Calculated properties

We ran HSE06 on the CoPdNi₂(112̄0) surface [R3m] (d_slab = 6.4 Å) and found that its vacuum work function is 4.25 eV. We ran PBEsol on a neutral In vacancy in Ni6In2BiSb [P-6m2] (30-atom cell) and found that its density of states within about 0.4 eV of the Fermi energy is 0.730 states/eV per atom. When the SrOsO₃(001) surface [C2/m] (d_slab = 12.3 Å) is calculated with r2SCAN, the average nearest-neighbor distance is 1.996 Å, the film thickness measured between the outermost atomic centers is 10.87 Å and the minimum nearest-neighbour distance is 1.733 Å. When a N-for-C substitution (next to 4 Si) in ordered Ge₁.₅Si₅.₅C [P1] (site fraction 1/4) is calculated with PBEsol, the substitution energy E_sub is -1.23 eV. When the Sr₂TeBr₂(112̄0) surface [P3̄m1] (d_slab = 9.5 Å) is calculated with r2SCAN, the E_surf is 0.44 J m⁻². When a neutral In vacancy (next to 3 As and 1 Sb) in In2Ga5As5Sb2 [Cm] (42-atom cell, from the pure elements) is calculated with MACE-MPA-0+D3(BJ) (machine-learned potential), the formation enthalpy is 1.70 eV. We ran PET-OMat-S (machine-learned potential) on Pd₂Ni₃GeSi₃ [Amm2] and found that its V/N is 13.2 Å^3/atom. When the TaPd₂(001) surface [I4/mmm] (d_slab = 4.2 Å) is calculated with r2SCAN, the average nearest-neighbor distance is 2.769 Å, the film thickness measured between the outermost atomic centers is 2.855 Å and the minimum nearest-neighbour distance is 2.769 Å. When substitutional Zr in rhombohedral Sb (site fraction 1/54) is calculated with PBEsol, the density of states within about 0.4 eV of the Fermi energy is 0.320 states/eV per atom. We ran SCAN+rVV10 on a film with its surfaces parallel to the (110) planes of K₂CuO₂ (slab thickness of about 11 Å, surface indexed in the ordered cell) and found that its total magnetic moment per atom is 0.20 μB per atom. When a La-for-Sr substitution (next to 12 Al and 4 Sr) in ordered Sr₀.₇₅Ca₀.₂₅Al₂ [P3m1] (site fraction 1/9) is calculated with PET-MAD-S 1.6 (machine-learned potential), the substitution energy E_sub is -0.86 eV. We ran WC on the TiW₂(001) surface [I4/mmm] (d_slab = 9.5 Å) and found that its density of states within about 0.2 eV of the Fermi energy is 1.622 states/eV per atom. We ran rev-vdW-DF2 on V₂S [P4/nmm] and found that its density of states within about 0.4 eV of the Fermi energy is 0.753 states/eV per atom. When the (010) surface of Ca3YZr2N6 [C2/m] (10.0 Å film) is calculated with HISS, the calculated energy band gap is 0.00 eV. When ordered HgS₀.₇₅Te₀.₁₂₅Se₀.₁₂₅ [Cm] is calculated with HSE06, the V/N is 27.4 Å^3/atom. When Ir₁₂Co₂Ni [I4/m] is calculated with r2SCAN, the V/N is 13.7 Å^3/atom.